In experiments on unstrained Mn3Ge (D0_22, I4/mmm), the saturation moment per atom is 0.23 μB (298 K, composition Mn3.4Ge). L12 Mn3Ge [Pm-3m] (-1.2% uniaxial strain along [001]) was studied in HSE06, where its net magnetic moment μ equals 3.21 μB/atom.
Within HSE06, MnFePt$_2$Ni$_8$ [C2/m] is found to have a net magnetic moment μ of 1.28 μB/atom.
Cr$_6$AlSi [P4/mmm] was studied in r2SCAN (remark: doubtful), where its net magnetic moment μ equals 0.62 μB/atom.
Within PBEsol, W$_2$CrSi$_2$C$_5$ [P3m1] is found to have a net magnetic moment μ of 0.11 μB/atom.
Within HSE06, Ti3Ag4 [I4/mmm] is found to have a net magnetic moment μ of 0.11 μB/atom.
VPtS3Te [P3m1] (on the lattice of SnPtS3Te) was studied in HISS, where its net magnetic moment μ equals 0.22 μB/atom.
W$_3$VN$_4$ [P3m1] was studied in PBEsol, where its net magnetic moment μ equals 0.02 μB/atom.
Within PBEsol, hexagonal Ni$_3$In (+1.5% (11$\bar{2}$0) biaxial strain) is found to have a net magnetic moment μ of 0.13 μB/atom.
MnTe [Cmc2$_1$] was studied in PBE0-1/3, where its net magnetic moment μ equals 0.00 μB/atom.
Within LDA (VWN), VCo$_3$Al$_2$ [P4/mmm] (uniaxial strain ∥ [001]: -2.4%) is found to have a net magnetic moment μ of 0.26 μB/atom.
V$_3$S$_5$Se [P3m1] was studied in PBEsol, where its net magnetic moment μ equals 0.23 μB/atom.
RuNaF6 [R-3] (-1% biaxial strain in the (0001) plane) was studied in HSE06 (remark: doubtful: it relaxed to a cell whose proportions differ from the given one's by over 8%), where its net magnetic moment μ equals 0.38 μB/atom.